{"formula": "β-Si3N4 (0001) facet functionalized with NH2 at 6.0/nm² and NH at 6.0/nm²", "case": "N atom (in a molecule with no bond to the surface; bonded to 2 H and C; accepting an H bond from N, donating 2 H bonds to N) of intact adsorbed (3-aminopropyl)triethoxysilane, at a coverage of 0.67/nm²", "xc": "HSE06 ΔSCF on r²SCAN+rVV10 geometries", "remark": "its lab check passed, but had no case like this", "N 1s core-level binding energy (CLBE, from the surface's pre-adsorption vacuum level, aligned to one measured peak) [eV]": 402.57, "N 1s core-level shift with respect to the substrate line [eV]": 2.14}